DFT results

Si(111)–OH (one OH per topmost Si) after Cl substitution at 7.8 sites per nm², lateral cell area of 1.15 nm² by r2SCAN+rVV10 → mean Bader charge before the modification (surface Si bonded to 1 Cl of the added atoms) 0.88 e, mean Bader charge after the modification (surface Si bonded to 1 Cl of the added atoms) 0.71 e, mean length of the intact back bonds to Si before the modification (surface Si bonded to 1 Cl of the added atoms) 2.351 Å, mean length of the intact back bonds to Si after the modification (surface Si bonded to 1 Cl of the added atoms) 2.349 Å
a rearranged form of α-cristobalite SiO2(101) with NH2, after adsorbing 2.5 HCl per nm², 1.63 nm² cell by r2SCAN+rVV10 (remark: the surface is metastable, as it has a lower form) → mean Bader charge before the modification (surface Si bonded to 1 Cl of the added atoms) 3.33 e, mean Bader charge after the modification (surface Si bonded to 1 Cl of the added atoms) 3.29 e, mean length of the intact back bonds to O before the modification (surface Si bonded to 1 Cl of the added atoms) 1.621 Å, mean length of the intact back bonds to O after the modification (surface Si bonded to 1 Cl of the added atoms) 1.607 Å
F-exchanged OH,H-co-terminated Ge(100)-(2×1) (one OH and one H per dimer, every OH on the same side of the row) with 1.6 OH per nm² converted to F, lateral cell area of 1.28 nm² by r2SCAN+rVV10 → mean Bader charge before the modification (surface Ge bonded to 1 F of the added atoms) 0.48 e, mean Bader charge after the modification (surface Ge bonded to 1 F of the added atoms) 0.67 e, mean length of the intact back bonds to Ge before the modification (surface Ge bonded to 1 F of the added atoms) 2.468 Å, mean length of the intact back bonds to Ge after the modification (surface Ge bonded to 1 F of the added atoms) 2.468 Å
initially adsorbate-free p(2×2) buckled-dimer Si0.5Ge0.5(100), bearing 4.9 adsorbed H atoms per nm², lateral cell area of 1.23 nm² by r2SCAN+rVV10 (remark: one random arrangement of the alloy) → mean Bader charge before the modification (surface Si bonded to 1 H of the added atoms) 0.03 e, mean Bader charge after the modification (surface Si bonded to 1 H of the added atoms) 0.86 e, mean length of the intact back bonds to Ge, Si before the modification (surface Si bonded to 1 H of the added atoms) 2.380 Å, mean length of the intact back bonds to Ge, Si after the modification (surface Si bonded to 1 H of the added atoms) 2.397 Å
initially bare diamond(100), with symmetric dimers (2×1), after adsorbing 2.0 Cl per nm², 1.01 nm² cell by r2SCAN+rVV10 (remark: r2SCAN+rVV10's magnetism here may be an artefact) → mean Bader charge before the modification (surface C bonded to 1 Cl of the added atoms) -0.04 e, mean Bader charge after the modification (surface C bonded to 1 Cl of the added atoms) 0.15 e, mean length of the intact back bonds to C before the modification (surface C bonded to 1 Cl of the added atoms) 1.469 Å, mean length of the intact back bonds to C after the modification (surface C bonded to 1 Cl of the added atoms) 1.569 Å
initially bare Ru(0001), after adsorbing 7.9 I per nm², 0.76 nm² cell by r2SCAN+rVV10 → mean Bader charge before the modification (surface Ru bonded to 1 I of the added atoms) -0.06 e, mean Bader charge after the modification (surface Ru bonded to 1 I of the added atoms) 0.05 e, mean length of the intact back bonds to Ru before the modification (surface Ru bonded to 1 I of the added atoms) 2.656 Å, mean length of the intact back bonds to Ru after the modification (surface Ru bonded to 1 I of the added atoms) 2.654 Å
initially bare hexagonal La2O3(0001), after adsorbing 7.5 HBr per nm², 1.20 nm² cell by r2SCAN+rVV10 (remark: a rebuilt layer, which a real surface needn't reach) → mean Bader charge before the modification (surface La bonded to 1 Br of the added atoms) 2.08 e, mean Bader charge after the modification (surface La bonded to 1 Br of the added atoms) 2.14 e, mean length of the intact back bonds to O before the modification (surface La bonded to 1 Br of the added atoms) 2.466 Å, mean length of the intact back bonds to O after the modification (surface La bonded to 1 Br of the added atoms) 2.471 Å
initially bare 4H-SiC(11-20) after adsorption of 0.9 O per nm², lateral cell area of 1.07 nm² by r2SCAN+rVV10 (remark: a rebuilt layer, which a real surface needn't reach; this coverage is unstable against its neighbours, or a lower structure was missed) → mean Bader charge before the modification (surface Si bonded to 1 O of the added atoms) 2.84 e, mean Bader charge after the modification (surface Si bonded to 1 O of the added atoms) 2.98 e, mean length of the intact back bonds to C before the modification (surface Si bonded to 1 O of the added atoms) 1.840 Å, mean length of the intact back bonds to C after the modification (surface Si bonded to 1 O of the added atoms) 1.882 Å